[DFT (r2SCAN)] Mg4GaSn2 [P1]: states at the Fermi level = 0.30 per eV per atom
[DFT (r2SCAN)] La2ScPd4Si3 [P-4m2]: states at the Fermi level = 0.73 per eV per atom
[DFT (r2SCAN)] Yb5Ni4Ge10 [P4/mbm]: states at the Fermi level = 0.74 per eV per atom
[DFT (r2SCAN)] HfOs [Pm-3m]: states at the Fermi level = 0.13 per eV per atom